Simulation summary

Formula, Space group, Case, Theory, Remark, Result
hydroxylated (101) face of α-cristobalite SiO₂ with 4.9 OH nm⁻² present as single silanols, -, "band of the O-H stretch of weakly hydrogen-bonded OH bonded to Ga and Si (one mode per cell) at the reacting site after the step O-SiMe3* + GaMe3 → O-GaMe2* + SiMe4 (earlier: SiMe3(NMe2) binds at O-H and loses NMe2 as HNMe2), 1.6 nm² per periodic cell", rev-vdW-DF2, not checked against measurements; the product may have lower forms, out-of-plane IR intensity per cell 0.2 km/mol
Zr(NMe2)4 adsorbed on bare Cu2O(111), -, "adsorbed as the whole molecule, 0.81 per square nanometre", RPBE-D3//r2SCAN+rVV10, not checked against measurements, adsorbate binding energy Eb (more negative = stronger binding) -4.12 eV
"Ta_i in CDO (SiCOH), CH3/Si = 2/3", -, "charge state 0, averaged over cells", DFT (r2SCAN), not checked against measurements; the glass is a bond-switching model; a saddle is unconfirmed; a lower path may be missing; an electronic state is unsure; charge or spin leaves the guest in some cells, Em for migration 10 Å away from the lowest-energy site 5.60 eV
amorphous oxide of In and Zn in the atomic ratio 1:1, -, "In atom (with a share of the trapped electrons; neighbours O at 2.16, 2.18, 2.23, 2.24 and 2.25 Å; nearest metal Zn at 2.92 Å; 1.94 Å from the defect) at an O vacancy with one H 3.4 Å away (charge -1; as H on metal; the missing O was bonded to 3 In and 1 Zn; the metals nearest to the vacant site are Zn at 1.6 Å, In at 1.9 Å, In at 1.9 Å, In at 2.8 Å and In at 3.4 Å)", HSE06 ΔSCF on r2SCAN geometries, "not checked against measurements; a learned potential made the glass; it may ionize in a larger cell; metals trap two of the electrons, and in HSE06 such forms are almost never as stable as charge +1; without the cell's charged background, about 0.2 eV higher per unit of positive charge", In 3d binding energy relative to the average for indium in the defect-free film -0.82 eV
4H-CSi, -, "C-site H (H_C), 4H phase, k site of the C sublattice, net charge -1, off-center relaxation of H, no phonon scattering by free electrons or holes, mean over directions", PBEsol (partly with r2SCAN force constants) + T-matrix and Boltzmann transport, "the same calculation in r2SCAN missed its lab check on dopants that give free carriers; the defect's scattering is probably a little low; from a small supercell, whose images affect the defect strongly; rough, as a distortion around the defect is nearly unstable", "kL (300 K, defect conc. 1e17 cm⁻³) 419 W/m·K; κL at room temperature with 1 × 10¹⁸ defects/cm³ 381 W/m·K; lattice thermal conductivity at room temperature for a defect concentration of 1 × 10¹⁹ cm⁻³ 256 W/m·K; 300 K lattice thermal conductivity at a defect density of 1E20 cm-3 101 W/m·K"
diamond-cubic Ge, -, "N–vacancy pair (N_Ge–V_Ge), lowest-energy configuration for each charge state", DD-r2SCAN, -, "relaxation volume ΔV_rel of the 0 charge state -32.9 Å3; (dE_f/dε_∥)_min over orientations, (001) biaxial strain, tension positive, q = 0 169 meV/%; biaxial strain coefficient of the defect formation energy ((001) plane, tensile positive), highest value over all orientations, charge state 0 255 meV/%; strain sensitivity of the defect formation energy under [110] uniaxial tensile stress, signed minimum over orientations (q = 0) 8 meV/%; strain derivative of the defect formation energy for uniaxial stress along [110] (tensile strain positive), charge state 0, maximum over defect orientations 242 meV/%"
MoBr₄* on Si-terminated tetragonal MoSi₂(112) with Cl* preadsorbed at 8.1 nm⁻², -, slab cell with a surface area of 1.24 nm², rev-vdW-DF2, "the layer has a lower arrangement that the search missed; may include a further rebuilding of the surface; a rough estimate, and no saddle", "barrier to passage of the molecule through the surface layer, measured from the gas phase 0.37 eV"
V_O–S complex near the a-HfO₂/a-SiO₂ interface, -, "a-HfO₂ side of interface 1, d = 1.2 Å", hybrid DFT (HSE06), one site in one model; the defect moves or rebonds away from this site, "net spin polarization N↑ − N↓ in charge state +5 1 μB; length of the shortest bond formed by the S atom, with O, charge state +5 1.500 Å; IAO charge of the S atom, charge state +5 1.32 e; highest Hirshfeld atomic spin density, on S, q = +5 0.51 μB"
wurtzite GaN, -, "Ga-site Pd (Pd_Ga), charge 0, spin 3/2, about C3v symmetry, nucleus: Ga with 4 N at 1.94 to 1.95 Å, 3.21 Å from the atom with the most spin, mean of 3 alike", PBEsol on HSE06 geometries, -, ⁶⁹Ga quadrupole coupling constant 4.06 MHz; spin density integrated over the atom's Voronoi cell 0.008 electrons
transition state for conversion of SiH(CH₃)₂(NH₂) and NH₃ into SiH(CH₃)(NH₂)₂ and CH₄ by homogeneous vapor-phase protonolysis, -, on the singlet potential energy surface, ωB97X-D3(BJ), -, absolute value of the imaginary frequency 1199 cm^-1; additional inter-reactant Si–H bond distance 1.96 Å; Si-H Mayer bond order (extra bond between the reactants) 0.12; Σq_Hirshfeld (atoms of reactant 1) -0.20 e
Al(CH₃O)I₂ on Al-terminated D0₂₃-ZrAl₃(110), -, -, r2SCAN+rVV10//rev-vdW-DF2, the same calculation in rev-vdW-DF2 missed its lab check on binding energies, free energy of adsorption with harmonic vibrational contributions at 200 °C and 10 Pa -1.74 eV; free energy of adsorption with harmonic vibrational contributions at 300 °C and 10 Pa -1.45 eV; free energy of adsorption with harmonic vibrational contributions at 400 °C and 10 Pa -1.16 eV
zinc blende BeO doped with 4.17% Mg on the cation sites, -, "zero stress, one Be₄₆Mg₂O₄₈ special quasirandom structure (SQS)", DFT (PBEsol), not checked against measurements, unit-cell dimension a 3.831 Å
"antipolar orthorhombic (Pbca) HfO2 with Al on 3.12% of the cation sites, Y on 3.12% of the cation sites and compensating vacancies on 1.56% of the O sites", -, "stress-free, one quasi-random Hf30AlYO63 cell", HSE06 on r2SCAN+rVV10 geometries, not checked against measurements, computed energy gap (counting any defect levels) 5.79 eV
fluorinated (-111) surface of monoclinic HfO₂ with 18.3 F atoms per nm², -, "etch step HBr(g) → Br (on 1 Hf) + H (on 1 O), with the surface's Hf-F and Hf-F formed, and O-Hf and Hf-F parted (HBr splitting its H-Br bond, starting over Hf and O), 1.31 nm² slab cell", r2SCAN+rVV10, "the saddle covers only a later part of the step; the surface is metastable, as it has a lower form", Bader charge of the reacting O atom at the transition state -1.30 e; Bader charge of the reacting Hf atom at the transition state 2.77 e; Bader charge of the reacting Br atom at the transition state -0.44 e; Bader charge of the reacting H atom at the transition state 0.48 e
TiSi, Pnma, "free-standing 1.3 nm thick (100) film, 16 atomic layers, both faces Ti-terminated and cut 0.86 Å above the next Si layer, 300 K, current along [010]", RPBE on rescaled r2SCAN geometries, not checked against measurements; very sensitive to the Fermi level, "relative conductivity σ/σ_bulk (constant-τ approximation, same τ for both) 0.260"
sublimation 1/2 Ga2(C5H10N)2(Me)4(s) → GaC7H16N(g) (C5H10N has SMILES [NH-]C1CCCC1), -, "molecular crystal, space group P21, hypothetical packing copied from the Al analogue", rev-vdW-DF2, this method missed its lab check on differences between like compounds; this functional's sublimation energies depend on the pseudopotentials, E_sub (no ZPE or thermal corrections) 152.8 kJ/mol; solid-to-gas enthalpy change at 298 K 146.5 kJ/mol
monoclinic (P21/c) HfO2 with Sc on 6.25% of the cation sites and V on 6.25% of the cation sites, -, "stress-free, one quasi-random Hf28Sc2V2O64 cell", DFT-LDA, not checked against measurements, energy relative to the polar orthorhombic Pca2_1 phase -48.8 meV per formula unit
"Si(100)-(2×1), with one NH2 and one H on each dimer, and every NH2 on the same side of the row", -, "band of the scissor of NH2 bonded to Si (2 modes per cell) at the reacting site after the step N-H* + HfCl4 → N-HfCl3* + HCl, 1.2 nm² cell", rev-vdW-DF2, not checked against measurements; the product may have lower forms, out-of-plane IR intensity per cell 20 km/mol
trigonal Pt₂Al₃ intermetallic, "P-3m1, no. 164", "freestanding [2-1-10]-oriented nanowire, 0.49 nm in diameter,, 5 atoms per unit cell, composition Al₃Pt₂", DFT (r2SCAN), -, "N_broken/N_bulk for bonds no longer than 3.09 Å in the ideal cut 50 %; proportion of under-coordinated atoms in the unrelaxed, as-cut geometry 100 %"
protonolysis reaction Ta(CH₃O)₂(OH)₃(g) + H₂O(g) → Ta(CH₃O)(OH)₄(g) + CH₃OH(g), -, -, r2SCAN-D4//ωB97X-D3(BJ), the same calculation in ωB97M-V missed its lab check on activation energies; the saddle lies below the separated products, activation enthalpy at 298 K relative to the separated reactants on the singlet surface -16.7 kJ/mol
surface-hydroxylated (0001) α-Al₂O₃ (areal density of bridging OH = 15.3 nm⁻²), -, "B atom (in BCl; bonded to Cl, and to 3 O of the surface) of the adsorbed product of the step O-H* + O-BCl2* → (O)2BCl* + HCl (earlier: BCl3 binds at O-H and loses Cl as HCl), surface coverage 0.73 nm⁻²", r2SCAN on r2SCAN+rVV10 geometries, the product may have lower forms, initial-state Bader charge of B (no core hole) 2.31 e; atoms-in-molecules (AIM) charge on B with the core vacancy present and its charge counted 1.70 e; change in adsorbate Bader electron population from the ground state to the core-hole state (overestimates electron transfer) 1.09
W, Pm-3n, dissolved Ag, RPBE on r2SCAN geometries, the same calculation in r2SCAN missed its lab check, "equilibrium interstitial diffusion activation energy Q, measured from its lowest-energy site 7.44 eV"
low-density a-InGaZnO₄ model with ρ = 4.75 g·cm⁻³, -, "H atom (neighbours In at 1.76 Å (which has 4 O), Zn at 1.93 Å (3 O); nearest O at 2.67 and 2.92 Å) at an O vacancy holding one H (charge 0; as H on metal; the missing O was bonded to 1 In, 1 Ga and 1 Zn; nearest metals In at 2.1 Å, Zn at 2.1 Å, Ga at 3.0 Å, Ga at 3.5 Å and Zn at 3.7 Å)", DFT (r2SCAN), a learned potential made the glass; this form is never the stable one in HSE06, atomic s spin population ρs in the PAW sphere 0.001 electrons
cubic TaC (tantalum carbide), "Fm-3m, no. 225", He interstitial migration, DFT (r2SCAN), not checked against measurements; the barrier differs much at the rougher settings that chose the path, migration energy for three-dimensional diffusion excluding zero-point energy 0.67 eV; migration energy for three-dimensional diffusion including zero-point energy 0.64 eV